| Crystal | Case | Functional | Remark | Net s spin on the atom (in its PAW sphere) [electrons] | Net p spin on the atom (in its PAW sphere) [electrons] | Net d spin on the atom (in its PAW sphere) [electrons] |
|---|---|---|---|---|---|---|
| amorphous In-Ga-Zn oxide (In:Ga:Zn = 1:3:6) | Ga atom (neighbours O at 1.85, 1.85 and 1.88 Å; nearest metal Zn at 2.69 Å; 1.83 Å from the defect) with the most spin in its sphere at an O vacancy holding one H (charge 0; as H on metal; the missing O was bonded to 1 Ga and 3 Zn; nearest metals Zn at 1.6 Å, Ga at 1.8 Å, Zn at 2.2 Å, Zn at 2.7 Å and Zn at 3.5 Å) | LAK on r2SCAN geometries | a learned potential made the glass; this form is never the stable one in HSE06 | 0.079 | 0.096 | 0.012 |
| Ga-Zn-O in the amorphous phase (Ga:Zn at. ratio 1:1) | Ga atom (neighbours O at 1.82, 1.83, 1.83 and 1.86 Å; nearest metal Ga at 3.00 Å; 4.67 Å from the defect) at an O vacancy holding one H (charge 0; as H on metal; the missing O was bonded to 3 Ga; nearest metals Ga at 1.9 Å, Ga at 2.0 Å, Ga at 2.4 Å, Zn at 2.9 Å and Zn at 3.4 Å) | HSE06 on r2SCAN geometries | a learned potential made the glass; it may ionize in a larger cell; this form is never the stable one in HSE06 | 0.005 | 0.003 | 0.001 |